{"formula": "Cu (001) deposited on rutile-structured TiO2 (110)", "xc": "r²SCAN+rVV10", "remark": "this method failed a lab check: a work of adhesion's change between two substrates", "work of separation [J/m^2]": 1.12, "work of adhesion (capped at twice the metal surface energy) [J/m^2]": 1.12, "θ_c [°]": 116}
{"formula": "orthorhombic WO3", "sg": "Pbcn, orthorhombic", "case": "tungsten-site tantalum (TaW), in the growth that favours it most", "xc": "r²SCAN with HSE06 band edges", "defect formation energy ΔH_D,q (q = -1, E_F = E_V) [eV]": 2.63}
{"formula": "BaWO4-II", "case": "oxygen-site chlorine (ClO), site 4e at 0.14 0.75 0.71, in the growth that favours it most", "xc": "r²SCAN with HSE06 band edges", "remark": "further charges may be stable", "defect formation energy ΔH_D,q (q = +1, E_F = E_V) [eV]": -2.22}
{"formula": "a-Ge0.12Sb0.22Se0.218S0.442", "xc": "a learned potential", "mean coordination number (MCN)": 2.489}
{"formula": "tetragonal MnRu3Si2", "sg": "P4/mmm, tetragonal", "xc": "r²SCAN + spin-orbit coupling", "orbital moment μ_L of Mn with magnetisation parallel to [1 −1 0] [Bohr magnetons]": 0.018, "orbital magnetic moment of manganese with spins along c [Bohr magnetons]": 0.018}
{"formula": "MnPd5Au2", "sg": "Pbam", "xc": "DFT (r2SCAN)", "electric field gradient (EFG) V_zz at gold nuclei [×10²¹ V/m²]": -4.27, "η_Q(Au)": 0.21}
{"formula": "triclinic BaH2SiP4O14", "sg": "P-1, triclinic", "case": "at 600 K", "xc": "DFT (r2SCAN)", "lattice thermal conductivity at a crystallite size of 100 nm [W/m·K]": 1.9, "heat-capacity-weighted anharmonic linewidth (% of frequency)": 5.2}
{"formula": "tetragonal Cr2NiIr9", "sg": "P4/mmm, tetragonal", "xc": "r²SCAN + spin-orbit coupling", "orbital magnetic moment of nickel with spins along c [Bohr magnetons]": 0.002, "orbital moment μ_L of Ni with magnetisation parallel to [110] [Bohr magnetons]": 0.005}
{"formula": "orthorhombic RbHgICl2", "sg": "Pmmn, orthorhombic", "xc": "r²SCAN+rVV10", "magnitude of the Hg quadrupole coupling constant [MHz]": 399, "highest Hg NQR frequency [MHz]": 213}
{"formula": "tetragonal YCu2ScO2Se2", "sg": "P4mm, tetragonal", "xc": "HSE06 + spin-orbit coupling", "Seebeck coefficient S_a of the undoped material at 900 K [μV/K]": 590, "intrinsic S_cc(900 K) [μV/K]": -1061}
{"formula": "La2MnZnC", "sg": "P4/mmm", "xc": "r²SCAN + spin-orbit coupling", "orbital magnetic moment of manganese with spins along c [Bohr magnetons]": -0.003, "orbital magnetic moment of manganese with spins along the a axis [Bohr magnetons]": 0.002}
{"formula": "orthorhombic HfPd3Pt4", "sg": "Immm, orthorhombic", "xc": "DFT (r2SCAN)", "electric field gradient (EFG) V_zz at hafnium nuclei [×10²¹ V/m²]": 8.05, "η_Q(Hf)": 0.39, "magnitude of the Hf quadrupole coupling constant [MHz]": 656, "highest Hf NQR frequency [MHz]": 138}